DFT results

the reaction Cu(acac)* + H* → Cu* + Hacac* on Al-terminated θ-CuAl2(001), Hacac: acetylacetone (enol), acac: acetylacetonate by rev-vdW-DF2 (remark: this method puts whole depositions too far uphill; the surface itself rearranges) -> reaction energy (each species adsorbed separately) 0.58 eV
splitting of surface-bound SiH3OC(CH3)(CHC(CH3)(O)) into surface-bound acac and SiH3 fragments on the RhSi(011) slab terminated by silicon (structure type MnP, cell edges b < a < c), acac: acetylacetonate by optB88-vdW//rev-vdW-DF2 (remark: not checked against measurements; a lower, chelated state may have been missed) -> reaction energy (each species adsorbed separately) -0.45 eV